Calculated properties

Formula  Symmetry  Method  Extinction ratio of the wire grid at 365 nm [dB]  Wire grid polarizer transmission (365 nm) [%]
BiSc5Se4  Immm  Meep, on r²SCAN  15.0  68
Pd4Au3Ga  I4/mmm  Meep, on r²SCAN  21.2  64